First-principles data

A surface Al atom (bonded to 3 O, and to Cl of the adsorbate; 0.4 Å above the adsorbate-free surface's top heavy atom) beside reacted WOCl4 (split into Cl2OW (on Al and O) and 2 × Cl (on Al)) on clean α-Al₂O₃(0001) surface (areal coverage of 0.73 per square nanometer) was studied in PBEsol ΔSCF on r2SCAN+rVV10 geometries (remark: its lab check passed, but had no case like this; its calibration, in a metal, may not carry over; other products may be lower), where its Al 2p3/2 binding energy (referenced to the vacuum level of the adsorbate-free surface, calibrated to one measured line) equals 78.91 eV.

Within PBEsol ΔSCF on r2SCAN+rVV10 geometries, a surface Al atom (bonded to 6 Al, and to Cl of the adsorbate; 0.4 Å above the adsorbate-free surface's top heavy atom) beside reacted SiHCl3 (split into Cl2HSi (on Al) and Cl (on Al)) on clean Al(111) (areal coverage of 0.91 per square nanometer) (remark: its lab check passed, but had no case like this; other products may be lower) is found to have an E_B(Al 2p3/2) (E_F = 0, calibrated to one experimental line) of 73.04 eV and an Al 2p3/2 CLS relative to the substrate component of 0.39 eV.

Within PBEsol ΔSCF on r2SCAN+rVV10 geometries, a surface Al atom (bonded to F and 3 N; 1.7 Å below the adsorbate-free surface's top heavy atom; one of 5 alike) beside intact adsorbed SiH2Cl2 on partially F-terminated AlN(0001) (three F to every four top Al atoms) (areal coverage of 1.00 per square nanometer) (remark: its lab check passed, but had no case like this; the slab has an unscreened polarization field; the slab's own field lowers the top's lines by roughly 0.55 eV against the substrate's; its calibration, in a metal, may not carry over; at best metastable, as a reacted form is lower; a bond of the surface opens) is found to have an Al 2p3/2 binding energy (referenced to the vacuum level of the adsorbate-free surface, calibrated to one measured line) of 79.50 eV.

An Al atom (bonded to 3 Cl, and to 2 O of the surface) of intact adsorbed AlCl3 on (1̄11)-oriented monoclinic ZrO₂ after surface hydroxylation (4.5 × 10¹⁴ OH/cm² in bridging sites) (areal coverage of 0.75 per square nanometer) was studied in r2SCAN ΔSCF on r2SCAN+rVV10 geometries (remark: its lab check passed, but had no case like this; its calibration, in a metal, may not carry over; a bond of the surface opens), where its Al 2p3/2 binding energy (referenced to the vacuum level of the adsorbate-free surface, calibrated to one measured line) equals 79.29 eV.